r2SCAN+rVV10 predicts that monoclinic SbTe<sub>3</sub> in C2, No. 5 has a crystallographic density D<sub>x</sub> of 6.46 g/cc, a ΔE vs. competing phases of 31 meV/atom and a crystal binding energy relative to isolated atoms of 2.63 eV per atom.
r²SCAN predicts that monoclinic Ba<sub>6</sub>In<sub>4</sub>NOF<sub>25</sub> in Pm, No. 6 has a magnetic moment of 0.00 Bohr magnetons per atom.
r2SCAN+rVV10 gives tetragonal LaBi<sub>2</sub>ScO<sub>6</sub> in P4/mmm, No. 123 a magnetic moment of 0.00 Bohr magnetons per atom.
r²SCAN gives D019 Co<sub>3</sub>Pt a largest atom-resolved magnetic moment of 2.05 μ_B, a saturation magnetization of 1.47 T, an absolute value of the spin polarization at E<sub>F</sub> of 43 % and an energy of the lowest non-ferromagnetic order relative to the ferromagnetic state of 98 meV per magnetic atom. Experimentally, it has a saturation magnetisation of 1.382 T (hexagonal).
r2SCAN+rVV10 gives VSb in P4/nmm a magnetic moment of 0.00 Bohr magnetons per atom.
r2SCAN+rVV10 predicts that monoclinic Si<sub>2</sub>Se<sub>3</sub> in Cm, No. 8 has a crystallographic density D<sub>x</sub> of 3.17 g/cc, a ΔE vs. competing phases of 32 meV/atom and a crystal binding energy relative to isolated atoms of 3.97 eV per atom.
r²SCAN gives trigonal Cr<sub>2</sub>Ge in P-3m1, No. 164 a K<sub>0</sub> of 93 GPa.
r²SCAN predicts that BaCo2SnN2 in Cmmm has a magnetic moment of 0.00 Bohr magnetons per atom.
r²SCAN predicts that monoclinic Fe<sub>7</sub>Al<sub>8</sub> in C2/m, No. 12 (remark: the magnetic order is undecided) has a largest atom-resolved magnetic moment of 2.41 μ_B, a saturation magnetization of 0.86 T, an absolute value of the spin polarization at E<sub>F</sub> of 7 % and an energy of the lowest non-ferromagnetic order relative to the ferromagnetic state of 1 meV per magnetic atom.
r2SCAN+U predicts that orthorhombic MnFe<sub>2</sub>In<sub>3</sub>O<sub>9</sub> in Cmcm, No. 63 has a volume of 11.8 Å³ per atom.
r²SCAN gives tetragonal TiFeAl<sub>2</sub> in I4/mmm, No. 139 a largest atom-resolved magnetic moment of 2.28 μ_B, a saturation magnetization of 0.00 T, an absolute value of the spin polarization at E<sub>F</sub> of 0.00 % and an energy of the lowest non-ferromagnetic order relative to the ferromagnetic state of -221 meV per magnetic atom.
PBEsol predicts that a (210)-oriented tetragonal Ta<sub>2</sub>CoB<sub>2</sub> surface in P4/mbm, No. 127 has a workfunction of 4.76 eV.
r2SCAN+rVV10 gives trigonal Zn<sub>2</sub>BeSe<sub>3</sub> in P3<sub>1</sub>, No. 144 (substrate: Si(111)) a strain ε at the optimal simple lattice match with Si(111) of 0.8 %, a lattice mismatch strain on Si(111) (best symmetry-preserving match) of 0.8 %, a misfit strain for the best simple symmetry-preserving match to Si(111) of 0.8 % and an area of the smallest cell lattice-matched to silicon (111) to within 2% of 38 Å².
r²SCAN predicts that orthorhombic Fe<sub>2</sub>Se<sub>3</sub> in Imm2, No. 44 has a magnetic moment of 0.00 Bohr magnetons per atom.
r²SCAN predicts that cubic Co<sub>6</sub>Ir in Fm-3m, No. 225 has a crystallographic density D<sub>x</sub> of 10.10 g/cc, a ΔE vs. competing phases of 244 meV/atom, a crystal binding energy relative to isolated atoms of 4.83 eV per atom and an electronic density of states at the Fermi level N(E<sub>F</sub>) of 0.71 per eV per atom.
r²SCAN predicts that monoclinic MgBe<sub>8</sub>P<sub>6</sub> in P2/m, No. 10 has a crystallographic density D<sub>x</sub> of 2.30 g/cc, a ΔE vs. competing phases of 15 meV/atom and a crystal binding energy relative to isolated atoms of 3.89 eV per atom.